First-principles data

When orthorhombic Ti5Zr3N4 (No. 44) is calculated with DFT-LDA (remark: doubtful: it includes the strain energy of another functional's geometry), the ΔE_mix vs. P42/mnm Zr2N and P42/mnm Ti2N is 44.60 meV per atom.